{"compound": "lithium indium ditelluride", "space_group": "I-42d", "method": "HSE06+D3", "calculated band gap [eV]": 2.47, "expt.": "band gap 1.46 eV (chalcopyrite)"}
{"compound": "IrPd2Al2Bi", "space_group": "P4/nmm", "system": "compare: mixture", "method": "PBEsol against the same mixture relaxed again", "energy in PBEsol above the mixture of its competing phases [meV per atom]": 48}
{"compound": "CsScHf3N5", "space_group": "R3m", "method": "DFT-r2SCAN", "magnetic moment [μB/atom]": 0.00}
{"compound": "RbNbTeO6", "space_group": "Imma", "method": "DFT-HSE06", "calculated band gap [eV]": 4.08}
{"compound": "In3GaN4", "space_group": "I-42m", "system": "(110) surface", "method": "r2SCAN+rVV10", "surface energy [J/m2]": 1.82}
{"compound": "Hf35TlSn3GeC28Sb10", "space_group": "R3", "method": "DFT-r2SCAN", "formation energy [eV/atom]": -0.88}
{"compound": "TaNi2Se3", "space_group": "P21/m", "method": "r2SCAN+rVV10", "remark": "the magnetic order is undecided", "magnetic moment [μB/atom]": 0.00}
{"compound": "Ti2TaPbC2Sb", "space_group": "P21/m", "method": "DFT-r2SCAN", "density [g/cm³]": 8.66, "cohesive energy [eV/atom]": 6.08, "states at Fermi level [per eV per atom]": 0.269}